Within Meep, on r2SCAN with the gap of HSE06, Ir3Ba2O8 (space group C2/m) is found to have an extinction ratio of the wire grid at 248 nm of 13.3 dB and a wire-grid polarizer transmittance at 248 nm of 61 %.